First-principles data

Task: estimate the r2SCAN+rVV10 result for the reaction Ge2H6(g) → GeH3* + GeH3* (dissociative adsorption) at two neighbouring rebonded atoms at a step's foot (bare Si and bare Si) on otherwise H-passivated Si(001)-2×1 surface with rebonded SB steps (cell cross-section 4.73 nm² parallel to the surface) (remark: this method missed its lab check on barriers).
Answer: activation barrier (from the adsorbed state) 0.41 eV, transition-state energy (relative to the separated reactants) -0.01 eV and overall barrier (largest rise from any state to a later one) 0.41 eV

Task: estimate the RPBE//r2SCAN+rVV10 result for the etch step (*O)3Si(OH) + HCl(g) → (*O)2SiCl(OH) + *OH (HCl breaking the Si-O back bond) on amorphous SiO2 with an OH coverage of 4.1 nm⁻² (site with one Si atom initially bonded to four O atoms (1.59, 1.61, 1.64, 1.65 Å), 1.45 nm² surface cell) (remark: r2SCAN+rVV10 missed its lab check on barriers; one patch of a glass that a learned potential made; one site of one small amorphous model; the surface is metastable, as it has a lower form).
Answer: activation barrier (from the adsorbed state) 1.38 eV, transition-state energy (relative to the separated reactants) 1.21 eV and reverse barrier 0.19 eV